DFT results

- H_i at the a-SiO2/a-InGaZnO4 interface (model no. 2), site in a-SiO2 at 0.4 Å from interface no. 2, bound to 1 O in the +1 state and to 1 Zn in the -1 state: r2SCAN meta-GGA (remark: one site in one model; the H stays a proton, with its electrons on the stack's own atoms; its depth differs with its charge; the same calculation in HSE06 missed its lab check) defect effective U parameter centered on charge state 0 -2.33 eV